DFT results

wz-GaN with a cation-site Sc concentration of 33.3% (zero stress, single Ga32Sc16N48 SQS, monodomain state) was studied in HSE06 (remark: the same calculation in r2SCAN+rVV10 missed its lab check), where its piezoelectric constant d33 equals 11.5 pm/V, its piezoelectric constant d31 equals -4.5 pm/V, its piezoelectric constant d15 equals -2.9 pm/V and its piezoelectric constant d33,f of a clamped film (along c) equals 6.92 pm/V.
Within LDA, wurtzite ZnO with Li on 4.17% of the cation sites and In on 4.17% of the cation sites (stress-free, one quasi-random Zn44Li2In2O48 cell, single domain) (remark: the same calculation in r2SCAN+rVV10 missed its lab check) is found to have a piezoelectric constant d33 of 13.4 pm/V, a piezoelectric constant d31 of -6.7 pm/V, a piezoelectric constant d15 of -14.9 pm/V and a piezoelectric constant d33,f of a clamped film (along c) of 6.37 pm/V.
cation-substituted wurtzite AlN with 12.5 Mg and 12.5 Zr atoms per 100 cation sites and all dopants in every other cation layer perpendicular to the c axis (relaxed lattice, Al36Mg6Zr6N48 simulation cell, single ferroelectric domain) was studied in r²SCAN+rVV10 (remark: this method missed its lab check), where its piezoelectric constant d33 equals 9.1 pm/V, its piezoelectric constant d31 equals -3.6 pm/V, its piezoelectric constant d15 equals -4.0 pm/V and its piezoelectric constant d33,f of a clamped film (along c) equals 6.18 pm/V.
Within LDA, boron-doped Hf0.5Zr0.5O2 in the polar Pca2_1 phase, B on 12.5% of cation sites with compensating V_O on 3.12% of O sites (unstressed, one Hf14Zr14B4O62 special quasi-random structure, single-domain, long axis labelled 1, positive 3 along the polarization relative to the fluorite parent phase) (remark: not checked against measurements) is found to have a piezoelectric constant d33 of -1.8 pm/V, a piezoelectric constant d31 of -1.6 pm/V, a piezoelectric constant d32 of -0.9 pm/V, a piezoelectric constant d15 of -1.4 pm/V, a piezoelectric constant d24 of 6.8 pm/V and a piezoelectric constant d33,f of a clamped film (along c) of -2.62 pm/V.
Within r2SCAN, Sc/V co-substituted Pca2₁ ZrO2 (Sc on 9.38% of cation sites, V on 9.38% of cation sites) (unstressed, one Zr26Sc3V3O64 special quasi-random structure, single-domain, long axis labelled 1, positive 3 along the polarization relative to the fluorite parent phase) (remark: not checked against measurements; functionals disagree widely) is found to have a piezoelectric constant d33 of -1.2 pm/V and a piezoelectric constant d33,f of a clamped film (along c) of -2.02 pm/V.
Within r²SCAN+rVV10, polar orthorhombic (space group No. 29) Hf0.5Zr0.5O2 co-substituted with Y (12.5% of cation sites) and Ge (6.25% of cation sites) plus compensating O-site vacancies (3.12% of O sites) (unstressed, one Hf13Zr13Y4Ge2O62 special quasi-random structure, single-domain, long axis labelled 1, positive 3 along the polarization relative to the fluorite parent phase) (remark: not checked against measurements; functionals disagree widely) is found to have a piezoelectric constant d33 of -2.7 pm/V and a piezoelectric constant d33,f of a clamped film (along c) of -3.34 pm/V.
polar o-HfO2 with 12.5% of the cations replaced by Sn (unstressed, one Hf28Sn4O64 special quasi-random structure, single-domain, long axis labelled 1, positive 3 along the polarization relative to the fluorite parent phase) was studied in r2SCAN (remark: not checked against measurements), where its piezoelectric constant d33 equals -3.8 pm/V, its piezoelectric constant d31 equals -12.2 pm/V, its piezoelectric constant d32 equals -0.7 pm/V, its piezoelectric constant d15 equals -7.0 pm/V, its piezoelectric constant d24 equals 3.8 pm/V and its piezoelectric constant d33,f of a clamped film (along c) equals -5.64 pm/V.
polar o-Hf0.5Zr0.5O2 with 3.12% of the cations replaced by C (unstressed, one Zr16Hf15CO64 special quasi-random structure, single-domain, long axis labelled 1, positive 3 along the polarization relative to the fluorite parent phase) was studied in LDA (remark: not checked against measurements), where its piezoelectric constant d33 equals -2.2 pm/V, its piezoelectric constant d31 equals -1.1 pm/V, its piezoelectric constant d32 equals -2.2 pm/V, its piezoelectric constant d15 equals -1.7 pm/V, its piezoelectric constant d24 equals 7.3 pm/V and its piezoelectric constant d33,f of a clamped film (along c) equals -3.29 pm/V.
wz-Ga0.75Sc0.25N with a cation-site Lu concentration of 4.17% (zero stress, single Ga34Sc12Lu2N48 SQS, monodomain state) was studied in HSE06 (remark: the same calculation in r2SCAN+rVV10 missed its lab check), where its piezoelectric constant d33 equals 10.0 pm/V, its piezoelectric constant d31 equals -3.9 pm/V, its piezoelectric constant d15 equals -3.1 pm/V and its piezoelectric constant d33,f of a clamped film (along c) equals 6.32 pm/V.
wurtzite AlN co-doped with Ca on 8.33% of cation sites and O on 8.33% of anion sites (zero stress, single Al44Ca4N44O4 SQS, monodomain state) was studied in LDA (remark: the same calculation in r2SCAN+rVV10 missed its lab check), where its piezoelectric constant d33 equals 8.6 pm/V, its piezoelectric constant d31 equals -3.5 pm/V, its piezoelectric constant d15 equals -3.7 pm/V and its piezoelectric constant d33,f of a clamped film (along c) equals 5.97 pm/V.
Within PBEsol, wurtzite Al0.75Sc0.25N with C on 4.17% of the anion sites and O on 4.17% of the anion sites (stress-free, one quasi-random Al36Sc12C2N44O2 cell, single domain) (remark: the same calculation in r2SCAN+rVV10 missed its lab check) is found to have a piezoelectric constant d33 of 21.9 pm/V, a piezoelectric constant d31 of -7.7 pm/V, a piezoelectric constant d15 of -2.6 pm/V and a piezoelectric constant d33,f of a clamped film (along c) of 12.73 pm/V.
Within LDA, La/Ta co-substituted Pca2₁ Hf0.5Zr0.5O2 (La on 6.25% of cation sites, Ta on 6.25% of cation sites) (unstressed, one Hf14Zr14La2Ta2O64 special quasi-random structure, single-domain, long axis labelled 1, positive 3 along the polarization relative to the fluorite parent phase) (remark: not checked against measurements) is found to have a piezoelectric constant d33 of -3.8 pm/V, a piezoelectric constant d31 of -1.5 pm/V, a piezoelectric constant d32 of -1.7 pm/V, a piezoelectric constant d15 of -1.9 pm/V, a piezoelectric constant d24 of 9.2 pm/V and a piezoelectric constant d33,f of a clamped film (along c) of -5.01 pm/V.
chromium-doped HfO2 in the polar Pca2_1 phase, Cr on 6.25% of cation sites with compensating V_O on 1.56% of O sites (unstressed, one Hf30Cr2O63 special quasi-random structure, single-domain, long axis labelled 1, positive 3 along the polarization relative to the fluorite parent phase) was studied in PBEsol (remark: not checked against measurements), where its piezoelectric constant d33 equals -2.6 pm/V, its piezoelectric constant d31 equals -2.3 pm/V, its piezoelectric constant d32 equals -1.4 pm/V, its piezoelectric constant d15 equals -3.0 pm/V, its piezoelectric constant d24 equals 6.5 pm/V and its piezoelectric constant d33,f of a clamped film (along c) equals -3.81 pm/V.
wz-Al0.67Sc0.33N with a cation-site Gd concentration of 8.33% (zero stress, single Al28Sc16Gd4N48 SQS, monodomain state) was studied in HSE06 (remark: the same calculation in r2SCAN+rVV10 missed its lab check), where its piezoelectric constant d33 equals 24.4 pm/V, its piezoelectric constant d31 equals -9.2 pm/V, its piezoelectric constant d15 equals -3.0 pm/V and its piezoelectric constant d33,f of a clamped film (along c) equals 12.51 pm/V.
Within PBEsol, wurtzite AlN with Sr on 8.33% of the cation sites and Ti on 8.33% of the cation sites (stress-free, one quasi-random Al40Sr4Ti4N48 cell, single domain) (remark: the same calculation in r2SCAN+rVV10 missed its lab check) is found to have a piezoelectric constant d33 of 8.5 pm/V, a piezoelectric constant d31 of -3.4 pm/V, a piezoelectric constant d15 of -4.2 pm/V and a piezoelectric constant d33,f of a clamped film (along c) of 5.78 pm/V.
La/W co-substituted Pca2₁ ZrO2 (La on 6.25% of cation sites, W on 3.12% of cation sites) (unstressed, one Zr29La2WO64 special quasi-random structure, single-domain, long axis labelled 1, positive 3 along the polarization relative to the fluorite parent phase) was studied in HSE06 (remark: not checked against measurements), where its piezoelectric constant d33 equals -1.6 pm/V, its piezoelectric constant d31 equals -7.8 pm/V, its piezoelectric constant d32 equals -2.5 pm/V, its piezoelectric constant d15 equals -6.8 pm/V, its piezoelectric constant d24 equals 7.6 pm/V and its piezoelectric constant d33,f of a clamped film (along c) equals -4.17 pm/V.
yttrium-doped Hf0.25Zr0.75O2 in the polar Pca2_1 phase, Y on 12.5% of cation sites with compensating V_O on 3.12% of O sites (unstressed, one Zr21Hf7Y4O62 special quasi-random structure, single-domain, long axis labelled 1, positive 3 along the polarization relative to the fluorite parent phase) was studied in r²SCAN+rVV10 (remark: not checked against measurements; a more distorted form of the stress-free polar phase is lower), where its piezoelectric constant d33 equals -2.1 pm/V, its piezoelectric constant d31 equals 2.5 pm/V, its piezoelectric constant d32 equals -3.1 pm/V, its piezoelectric constant d15 equals 4.0 pm/V, its piezoelectric constant d24 equals 12.8 pm/V and its piezoelectric constant d33,f of a clamped film (along c) equals -2.43 pm/V.
Within r2SCAN, polar orthorhombic (Pca21) ZrO2 with Ga on 3.12% of the cation sites and Nb on 3.12% of the cation sites (stress-free, one quasi-random Zr30GaNbO64 cell, single domain, axis 1 the long one and 3 along the polarization as counted from fluorite) (remark: not checked against measurements) is found to have a piezoelectric constant d33 of -1.9 pm/V, a piezoelectric constant d31 of -6.2 pm/V, a piezoelectric constant d32 of -3.1 pm/V, a piezoelectric constant d15 of -5.2 pm/V, a piezoelectric constant d24 of 10.0 pm/V and a piezoelectric constant d33,f of a clamped film (along c) of -4.38 pm/V.
Within r2SCAN, polar orthorhombic (space group No. 29) ZrO2 co-substituted with Gd (3.12% of cation sites) and Sc (3.12% of cation sites) plus compensating O-site vacancies (1.56% of O sites) (unstressed, one Zr30GdScO63 special quasi-random structure, single-domain, long axis labelled 1, positive 3 along the polarization relative to the fluorite parent phase) (remark: not checked against measurements) is found to have a piezoelectric constant d33 of -1.7 pm/V, a piezoelectric constant d31 of -3.2 pm/V, a piezoelectric constant d32 of -2.7 pm/V, a piezoelectric constant d15 of -3.3 pm/V, a piezoelectric constant d24 of 9.3 pm/V and a piezoelectric constant d33,f of a clamped film (along c) of -3.47 pm/V.
Within HSE06, Y-doped ferroelectric HfO2 (Pca21, 12.5% cation substitution, 3.12% of O sites vacant for charge compensation) with dopants filling adjacent (001) cation planes one after another (unstressed Hf28Y4O62 supercell, single-domain, long axis labelled 1, positive 3 along the polarization relative to the fluorite parent phase) (remark: not checked against measurements; a more distorted form of the stress-free polar phase is lower) is found to have a piezoelectric constant d33 of -1.3 pm/V, a piezoelectric constant d31 of -2.8 pm/V, a piezoelectric constant d32 of -1.2 pm/V, a piezoelectric constant d15 of -1.3 pm/V, a piezoelectric constant d24 of 5.8 pm/V and a piezoelectric constant d33,f of a clamped film (along c) of -2.46 pm/V.
Zn and Ge co-doped wurtzite AlN (25% and 25% of cation sites, respectively) (zero stress, single Al24Zn12Ge12N48 SQS, monodomain state) was studied in HSE06 (remark: the same calculation in r2SCAN+rVV10 missed its lab check), where its piezoelectric constant d33 equals 3.4 pm/V, its piezoelectric constant d31 equals -1.6 pm/V, its piezoelectric constant d15 equals -3.1 pm/V and its piezoelectric constant d33,f of a clamped film (along c) equals 2.58 pm/V.
Within r2SCAN, Zn and Ta co-doped wurtzite AlN (8.33% and 4.17% of cation sites, respectively) (zero stress, single Al42Zn4Ta2N48 SQS, monodomain state) (remark: the same calculation in r2SCAN+rVV10 missed its lab check) is found to have a piezoelectric constant d33 of 5.9 pm/V, a piezoelectric constant d31 of -2.4 pm/V, a piezoelectric constant d15 of -2.6 pm/V and a piezoelectric constant d33,f of a clamped film (along c) of 4.39 pm/V.
Within r²SCAN+rVV10, polar orthorhombic (space group No. 29) ZrO2 co-substituted with Al (6.25% of cation sites) and Ge (3.12% of cation sites) plus compensating O-site vacancies (1.56% of O sites) (unstressed, one Zr29Al2GeO63 special quasi-random structure, single-domain, long axis labelled 1, positive 3 along the polarization relative to the fluorite parent phase) (remark: not checked against measurements; the polar phase is strongly distorted) is found to have a piezoelectric constant d33 of -1.8 pm/V, a piezoelectric constant d31 of -2.0 pm/V, a piezoelectric constant d32 of -4.9 pm/V, a piezoelectric constant d15 of -3.9 pm/V, a piezoelectric constant d24 of 15.4 pm/V and a piezoelectric constant d33,f of a clamped film (along c) of -4.05 pm/V.
Within r2SCAN, Li and Hf co-doped wurtzite GaN (8.33% and 16.7% of cation sites, respectively) (zero stress, single Ga36Hf8Li4N48 SQS, monodomain state) (remark: the same calculation in r2SCAN+rVV10 missed its lab check) is found to have a piezoelectric constant d33 of 8.1 pm/V, a piezoelectric constant d31 of -3.0 pm/V, a piezoelectric constant d15 of -3.3 pm/V and a piezoelectric constant d33,f of a clamped film (along c) of 5.69 pm/V.